Calculated properties

| compound | system | method | remark | result |
|---|---|---|---|---|
| hydroxylated m-HfO2(-111) (2.3 terminal OH nm⁻², 2.3 bridging OH nm⁻²) | reaction O-HfBr3* + H2O → O-HfBr2(OH)* + HBr (co-reactant's ligand exchange; following O-H* + HfBr4 → O-HfBr3* + HBr; the grafted Hf is bonded to two O and one OH of the surface), surface supercell of 1.31 nm² | r²SCAN+rVV10 | - | zero-point correction to E_ads before reaction 0.11 eV |
| Si(111) whose top-layer Si atoms each carry one Cl | etch step H(g) → H (on its neighbour Si), with none of the surface's bonds parted (the first reaction of H• near the Si-Si back bond of (*Si)3SiCl), cell area 1.15 nm² | r²SCAN+rVV10 | - | ΔZPE of adsorption before reaction 0.03 eV; difference in zero-point vibrational energy between the product and the separated reactants 0.13 eV |
| H-terminated Ge(100)-(2×1), one H per dimer atom | etch step (*Ge)2(*GeH)GeH + N2O(g) → (*Ge)(*GeH)GeH-O-*Ge + N2(g) (N2O inserting O into the Ge-Ge back bond), cell area 1.28 nm² | r²SCAN+rVV10 | - | ΔZPE of adsorption before reaction 0.02 eV |
| amorphous SiO2 with 4.1 OH/nm² | reaction O-H* + SiMe3(NEt2) → O-SiMe3* + HNEt2 (first ligand exchange), surface supercell of 1.45 nm² | r²SCAN+rVV10 | one patch of a glass that a learned potential made; the reference surface relaxed to a lower form | zero-point correction to E_ads before reaction 0.02 eV; zero-point energy correction to the reaction energy from the separated reactants to the separated products 0.06 eV |